DFT results

| Crystal | Space group | System | experiment | Functional | Remark | Result |
|---|---|---|---|---|---|---|
| VNiP | F-43m | - | - | DFT-PBEsol | - | average DOS within approximately ±0.2 eV of the Fermi level 0.877 states/eV per atom; average v_F 1.811 10⁵ m/s; electron spin polarization in an energy window around E_F 58.05 %; maximum site-projected spin moment 1.310 Bohr magnetons |
| Au | - | - | melting point 1336 K (99.9% Au) | DFT-r2SCAN | - | average DOS within approximately ±0.2 eV of the Fermi level 0.272 states/eV per atom; average v_F 14.16 10⁵ m/s; m.p. 814.7 K |
| LaNiAl3 | I4mm | - | - | DFT-r2SCAN | - | average DOS within approximately ±0.2 eV of the Fermi level 0.511 states/eV per atom |
| WReO6 | P4/mmm | +1.5% (001) biaxial strain, out-of-plane dimension fixed | - | DFT-r2SCAN | - | average DOS within approximately ±0.2 eV of the Fermi level 0.176 states/eV per atom |
| NbWMo2 | Pm | +3% (001) biaxial strain | - | DFT-PBE | - | average DOS within approximately ±0.2 eV of the Fermi level 0.449 states/eV per atom; E_strained − E_unstrained 32.40 meV per atom; avg. in-plane stress (+ = tension) 10.83 GPa |
| Sn3Ge5 | Pm | - | - | DFT-r2SCAN | - | average DOS within approximately ±0.2 eV of the Fermi level 0.084 states/eV per atom |
| InVC2 | P3m1 | uniaxial strain ε = +2% along [0001] | - | DFT-r2SCAN | doubtful | average DOS within approximately ±0.2 eV of the Fermi level 0.331 states/eV per atom |
| TiWSi4 | Amm2 | - | - | DFT-PBE | - | average DOS within approximately ±0.2 eV of the Fermi level 0.566 states/eV per atom |
| SnGeO2S2 | Cmmm | at a pressure of 8 GPa | - | r²SCAN+rVV10 | doubtful | average DOS within approximately ±0.2 eV of the Fermi level 0.052 states/eV per atom |
| PbSiGe2 | R3m | - | - | WC | - | average DOS within approximately ±0.2 eV of the Fermi level 0.164 states/eV per atom; average v_F 6.181 10⁵ m/s |
| CoCu3 | R-3m | -3% (11-20) biaxial strain | - | vdW-DF2 | - | average DOS within approximately ±0.2 eV of the Fermi level 0.638 states/eV per atom; average v_F 4.447 10⁵ m/s; electron spin polarization in an energy window around E_F -51.91 %; maximum site-projected spin moment 1.658 Bohr magnetons; E_strained − E_unstrained 14.89 meV per atom; avg. in-plane stress (+ = tension) -6.475 GPa |
| VMoS5 | I4mm | - | - | TPSS | - | average DOS within approximately ±0.2 eV of the Fermi level 0.651 states/eV per atom |